compound; method; calculated smallest direct band-gap energy Eg,dir [eV]; observed
rhombohedral lanthanum gallium oxide; HSE06; 5.73; LaGaO3 (orthorhombic perovskite, Pnma): band gap = 4.4 eV